1. OH-terminated amorphous SiO2 (4.1 OH nm⁻²), reaction [C2H3O2]* + Hf(MeCp)2Me(OMe) → Me* + [C2H3O2]Hf(MeCp)2(OMe) (Hf(MeCp)2Me(OMe) = methoxo(methyl)bis(methylcyclopentadienyl)hafnium) at a full inhibitor layer of acetic acid (bound by AcOH + OH* → C2H3O2* + H2O; 3.4 per nm²), in-plane cell area 1.45 nm², pressure of the gas 10 Pa: transition-state theory on ωB97M-V//r²SCAN+rVV10 (remark: not checked against measurements; an unconfirmed saddle; one patch of a glass that a learned potential made; the separated products may be too high; the slab has a lower form; with estimated vibrations) lg(r_net / s⁻¹) per site, competing pathways excluded, T = 150 °C -14.9, lg(r_net / s⁻¹) per site, competing pathways excluded, T = 250 °C -12.7, lg(r_net / s⁻¹) per site, competing pathways excluded, T = 350 °C -11.2